First-principles data

Within HSE06 hybrid DFT, tetragonal Cs₂MgI₂Br₂ [I4/mmm] (remark: doubtful: it includes the strain energy of another functional's geometry) is found to have an enthalpy of mixing ΔH_mix from the I4/mmm end members Cs₂MgBr₄ and Cs₂MgI₄ of -16.20 meV/atom.